| Crystal | Symmetry | Case | Theory | Remark | Result |
|---|---|---|---|---|---|
| transition state 1 of the Si(NH₂)₃-N(SiH₃)₂ + OH⁻ reaction in water (Si-N cleavage, silicon nitride cluster model) | - | 3 further explicit waters, etchant at 1 mol/L, associative path; at this point: Si-O forms | ωB97M-V/SMD//B3LYP-D4 | - | Si-N Wiberg bond order (bond to the leaving group) 0.66; intrinsic atomic orbital charge on the central Si 1.70 e; intrinsic atomic orbital charge on the leaving N -1.32 e; Si-O Wiberg bond order (forming bond) 0.16 |
| gaseous AlMe2Et | - | name: ethyldimethylaluminium | r2SCAN-D4//ωB97X-D3(BJ) | this method's mean absolute error is over its lab check's limit | vertical ionization energy 8.83 eV |
| gas-phase reaction cyclo[CH(SiI3)CHCHCHCH] → cyclo[C(SiI2)CHCHCHCH] + HI | - | - | PBE0-D3(BJ) | - | magnitude of the transition state's imaginary frequency 569 cm-1; C-H distance in the transition state (breaking bond) 1.752 Å; Si-I distance in the transition state (breaking bond) 3.144 Å; I-H distance in the transition state (forming bond) 1.773 Å |
| bond scission in adsorbed SiCl₃ yielding SiCl₂* + Cl* on the Si/Ti-terminated (131) plane of the C54 polymorph of TiSi₂ (Miller indices for a < b < c) | - | - | harmonic transition-state theory on RPBE//rev-vdW-DF2 | - | log10 of the forward rate constant in s⁻¹ (200 °C) 12.0; log10 of the forward rate constant in s⁻¹ (300 °C) 12.2; log10 of the forward rate constant in s⁻¹ (400 °C) 12.3; log10 of the backward rate constant in s⁻¹ (300 °C, per site at unit coverages) 1.8 |
| H2Se adsorbed on bare Si(100), with buckled dimers (p(2×2)) | - | coverage 0.85 per nm², reacted: split into SeH (on Si) and H (on Si), 1 Se-H bond opened | r2SCAN+rVV10 | - | net Bader charge on the adsorbate's original atoms -1.24 e; vacuum level shift on adsorption 0.04 eV |
| nickel monosilicide (NiSi) | Pnma, No. 62 | bound P–vacancy pair, with the vacancy on the Ni site,, P coordinated by 5 Ni and 3 Si, one Si displaced from its site onto the Ni sublattice, vacancy formation energy included, P from PH₃ with H₂ as by-product, removed Ni referenced to elemental Ni | r2SCAN | not checked against measurements | solution energy (without zero-point energy) 2.91 eV; solution energy (with zero-point energy) 2.73 eV |
| amorphous InGaZnO4 (cooled at 270 K/ps) | - | O atom (of a hydroxyl; neighbours Zn at 2.01 Å (which has 5 O), In at 2.14 Å (5 O); H at 0.979 Å; 0.98 Å from the defect) at an O vacancy holding two H (charge +2; as one H on metal and a hydroxyl; the missing O was bonded to 2 In and 1 Ga; nearest metals Ga at 1.8 Å, In at 2.4 Å, Zn at 2.9 Å, In at 3.0 Å and In at 3.7 Å) | HSE06 on r2SCAN geometries | such values missed their lab check; a learned potential made the glass | quadrupole coupling C_Q of ¹⁷O -5.74 MHz; field-gradient asymmetry η 0.78 |
| one N atom replacing one O atom in amorphous In-Ga oxide (In:Ga atomic ratio 1:1) | - | O site originally coordinated by three Ga (1.89, 1.92, 2.20 Å) and one In (2.16 Å) | DD-PBE0 | a learned potential made the glass; not checked against measurements, and a related check on crystals missed; one site in one model; includes a lasting rearrangement of the glass | transition level below conduction band (+1/-1) 1.33 eV; transition level above valence band (+1/-1) 2.41 eV |
| low quartz (silica) | - | interstitial oxygen paired with a tin atom occupying a silicon lattice site (Oᵢ–Sn_Si), charge +1, spin 1/2, about C1 symmetry, nucleus: O with 1 O at 1.32 Å and 1 Sn at 2.20 Å, part of the defect and with the most spin | r2SCAN on HSE06 geometries | in a test radical the isotropic part was over 25% off the all-electron value | isotropic ¹⁷O hyperfine coupling a -74.1 MHz; axial ¹⁷O hyperfine coupling b (A∥ = a + 2b) -98.1 MHz |
| clean GaN(0001)-2×2 with Ga adatoms, strained by −3.0% in its plane | - | neutral Al atom on Ga's site, 0.99 nm² cell | ωB97M-V//r2SCAN+rVV10 | r2SCAN+rVV10 missed its lab check | segregation energy from the fifth atomic layer to an adatom's place (negative if favourable) 2.41 eV; segregation energy from the fifth atomic layer to the top atomic layer (a site that bears an adatom) (negative if favourable) 0.62 eV; segregation energy from the fifth atomic layer to the top atomic layer (a threefold site) (negative if favourable) 0.35 eV; segregation energy from the fifth atomic layer to the third atomic layer (negative if favourable) -0.09 eV |
| isolated system of one neutral indium atom and one neutral thallium atom | - | lowest unrestricted SCF solution located | scalar-relativistic r2SCAN | - | expectation value of S² (0.9 Å apart) 0.00; expectation value of S² (1 Å apart) 0.00; expectation value of S² (1.1 Å apart) 0.00; expectation value of S² (1.2 Å apart) 2.01; expectation value of S² (1.3 Å apart) 2.01; expectation value of S² (1.4 Å apart) 2.01 |
| In₂O₃ in the amorphous phase | - | O atom (bonded to 4 In; 2.78 Å from the defect) (the lower in coupling of 2 such) at interstitial H (charge -1; as H on metal; nearest metals In at 1.8 Å, In at 2.3 Å, In at 2.5 Å, In at 2.5 Å and In at 3.2 Å) | LAK on r2SCAN geometries | such values missed their lab check; a learned potential made the glass; usually not the lowest form at this charge | quadrupole coupling C_Q of ¹⁷O 2.45 MHz |
| OH-terminated amorphous Al₂O₃ (7.2 OH nm⁻²) | - | O atom (bonded to O and Al of the surface; accepting an H bond from O) of adsorbed atomic O, surface coverage 0.90 nm⁻² | r2SCAN on r2SCAN+rVV10 geometries | one small patch, and a learned potential made the glass; the surface is metastable, as it has a lower form; at best metastable, as a reacted form is lower; a bond of the surface opens | Bader charge of O (ground state) -0.75 e |
| NF₃ on clean monoclinic ZrO₂(1̄11) | - | associative (non-dissociative) adsorption at 0.75 nm⁻² | r2SCAN+rVV10 | at best metastable, as a reacted form is lower in r2SCAN+rVV10 | deformation energy of the surface 0.02 eV; deformation energy of the adsorbate 0.01 eV; interaction energy of the deformed adsorbate and surface -0.51 eV; nonlocal dispersion term of the adsorption energy -0.22 eV; zero-point energy change on adsorption 0.04 eV; highest harmonic wavenumber of the adsorbate 1065 cm-1 |
| zinc selenide (ZnSe) | F4̄3m, No. 216 | (111) ISF | r2SCAN | - | expansion normal to the fault 0.024 Å; step in an electron's potential energy across the fault (going towards the cation face) 0.013 eV |
| isolated system of one neutral aluminum atom and one neutral germanium atom | - | lowest-energy state found, with respect to the isolated atoms | scalar-relativistic Hartree-Fock | not checked against measurements | interaction energy (1.8 Å apart) 2.596 eV; interaction energy (2 Å apart) 0.032 eV; interaction energy (2.2 Å apart) -1.113 eV |
| F on O's site in amorphous In-Ga oxide (In:Ga = 1:5) | - | at an O site originally bonded to Ga at 1.80 Å, Ga at 1.85 Å, Ga at 1.95 Å, Fermi level at the conduction band minimum, against ½F2 and ½O2 | HSE06 (relaxed in HSE06) | a learned potential made the glass; not checked against measurements; one site in one model | formation energy (charge +1) 0.08 eV; formation energy (charge -1) 0.21 eV |
| anatase titanium dioxide | - | copper atom occupying a titanium lattice site (CuTi), charge 0, spin 3/2, about C2v symmetry, nucleus: O with 2 Ti at 1.90 to 1.94 Å and 1 Cu at 1.99 Å, 1.99 Å from the atom with the most spin, mean of 2 alike | HSE06 | a lower, rearranged state exists | principal ¹⁷O hyperfine value (smallest in size) -14.3 MHz; principal ¹⁷O hyperfine value (middle in size) -15.5 MHz; principal ¹⁷O hyperfine value (largest in size) -34.3 MHz; core-polarization part of the isotropic ¹⁷O hyperfine coupling 5.74 MHz |
| a Si dangling bond (backed by three N) near the interface of Si3N4 on GaN(1-100) | - | 5.0 Å into the amorphous Si3N4 from interface 2, total charge 0, reaction: Si• + H2 → Si-H + H | r2SCAN+rVV10 | one path at one site in one model; the released atom ends up bonded, not free; an end point may not be fully relaxed; the bonds that change differ from those named; more than one step, with one saddle converged; not checked against measurements | forward barrier 0.41 eV |
| pristine (100) surface of TiN | - | reaction WCl5 → WCl4* + Cl* at a full inhibitor layer of bis(dimethylamino)dimethylsilane (bound by SiMe2(NMe2)2 → SiC4H12N* + C2H6N*; 1.1 per nm²), less one molecule per cell,, at a gas pressure of 10 Pa, in a 1.78 nm² simulation cell | transition-state theory on rev-vdW-DF2//r2SCAN+rVV10 | not checked against measurements; its electronic state is in doubt; the product can fall back, so it assumes a further step that takes 1 s; with estimated vibrations | log10 of the net rate per site in s⁻¹, ignoring competing reactions (250 °C) 0.6; log10 of the net rate per site in s⁻¹, ignoring competing reactions (400 °C) 0.6; log10 of the net rate per site in s⁻¹, ignoring competing reactions (550 °C) 0.7 |
| Al-doped anatase TiO₂ with 2 Al substituting for Ti and 1 oxygen vacancy per 24 formula units | - | lowest in energy of the arrangements tried, relaxed to σij = 0, P2/m space group | HSE06 on r2SCAN+rVV10 geometries | not checked against measurements | computed band gap 3.84 eV |
| antipolar Pbca phase of Hf₀.₅Zr₀.₅O₂ with 37.5% Ti substitution on the cation sublattice | - | fully relaxed, single Ti₁₂Hf₁₀Zr₁₀O₆₄ SQS | r2SCAN | not checked against measurements | energy relative to the monoclinic phase 85.9 meV per formula unit |
| AlH₂I adsorbed on the Al/Co-terminated CoAl(110) surface | - | - | rev-vdW-DF2 | this method missed its lab check; some starts fell apart, so it may be short-lived | adsorption energy (negative if bound) -3.62 eV; formation energy (against Al(s), HI(g) and H2(g)) -3.68 eV |
| gas-phase ion-pair formation e⁻ + PH2(tBu) → PH2⁻ + tBu⁺ + e⁻ | - | - | CCSD(T)//ωB97X-D3(BJ) | not checked against measurements | thermochemical threshold energy at 0 K 8.40 eV |
| Ru/o-Hf₀.₅Zr₀.₅O₂/Ru stack in short circuit ((111)-oriented Pca2_1 film, (0001)-oriented metal) | - | 6 cation planes thick, ordered alloy, hcp Ru strained to fit the film, abrupt single-domain model, polarization counted from cubic fluorite, with 1 O removed for each outermost cation at its top interface, polarized toward the top interface | r2SCAN+rVV10 | not checked against measurements | out-of-plane polarization in the film's middle as a share of the bulk's 86 % |
| an isolated pair of neutral P and Cd atoms | - | lowest electronic state found, the interaction energy over the bare nuclei's repulsion | scalar-relativistic r2SCAN | not checked against measurements | screening function (2 Å apart) 0.000191; screening function (2.2 Å apart) 3.04e-05; screening function (2.4 Å apart) -7.7e-05; screening function (2.6 Å apart) -0.000111 |
| Si₃N₄/Si(111) | - | N atom (bonded to 3 Si at 1.75 to 1.81 Å; 1.2 Å into the amorphous Si3N4 from the interface) in a stack | HSE06 | one small model of the interface | intrinsic-atomic-orbital (IAO) charge of N (ground state) -1.07 e |
| gas-phase reaction ReCp(CO)2(NH3) → ReCp(CO)(NH3) + CO | - | - | ωB97M(2)//PBE0-D3(BJ) | not checked against measurements | bond dissociation enthalpy at 298 K 267.1 kJ/mol |
| phosphorus-doped SiGe (F-43m) with a dopant concentration of 8.7×10²⁰ atoms/cm³ (3.7% of the silicon replaced) | - | ordered alloy supercell, periodic charge-neutral doping, pristine r2SCAN lattice constants, SOC not included | r2SCAN | not checked against measurements | energy of the conduction valley at L relative to the band edge (undoped host) 0.421 eV; change on doping in the energy of the conduction valley at L relative to the band edge -0.064 eV |
| OsAl | Pm3̄m, No. 221 | at stoichiometry | r2SCAN + transition-state theory with r2SCAN vibrations | this method missed its lab check on diffusion in compounds; uses lower magnetic states in which it wasn't relaxed; a lower path may exist | Arrhenius activation energy at 300 °C of the net-transport (not tracer) diffusivity of Al 5.25 eV; log10 of the net-transport (not tracer) diffusivity of Al in cm²/s at 100 °C -69.4; log10 of the net-transport (not tracer) diffusivity of Al in cm²/s at 300 °C -44.6; log10 of the net-transport (not tracer) diffusivity of Al in cm²/s at 400 °C -37.7; prefactor of the net-transport (not tracer) diffusivity of Al 40 cm²/s; activation volume of the net-transport (not tracer) diffusivity of Al 1.35 atomic volumes |
| aqueous cleavage of the Sb-O bond of Sb(OH)2-OSb(OH)2 (a cluster model of the native oxide of a III-V compound of Sb) by acid hydrolysis with H3O⁺ | - | plus 3 explicit H2O, etchant conc. 1 M, proceeding associatively | ωB97M-V/C-PCM//B3LYP-D4 | this method missed its lab check; probably too high, as the hydronium must stay beside the bond | Gibbs energy of the reactant complex relative to the separated reactants (25 °C) 32.7 kJ/mol; Gibbs energy of the first intermediate relative to the separated reactants (adduct, 25 °C) 16.3 kJ/mol; Gibbs energy of the second transition state relative to the separated reactants (H transfer, 25 °C) 33.5 kJ/mol; Gibbs energy of the second intermediate relative to the separated reactants (adduct, 25 °C) 26.9 kJ/mol; Gibbs energy of the third transition state relative to the separated reactants (H transfer, 25 °C) 21.0 kJ/mol; Gibbs energy of the third intermediate relative to the separated reactants (adduct, 25 °C) 13.9 kJ/mol |
| non-crystalline In–Ga–Zn oxide with [In]:[Ga]:[Zn] = 4:2:3 | - | In atom (neighbours O at 2.08, 2.11, 2.16, 2.18 and 2.23 Å; nearest metal In at 3.30 Å; 2.34 Å from the defect) at an O vacancy (charge +1; the missing O was bonded to 4 In; nearest metals In at 2.2 Å, In at 2.3 Å, In at 2.4 Å, In at 2.5 Å and In at 3.2 Å) | HSE06 on r2SCAN geometries | a learned potential made the glass; it may ionize in a larger cell; this form is never the stable one in HSE06 | net s spin on the atom (in its PAW sphere) 0.018 electrons; net p spin on the atom (in its PAW sphere) 0.007 electrons; net d spin on the atom (in its PAW sphere) 0.004 electrons |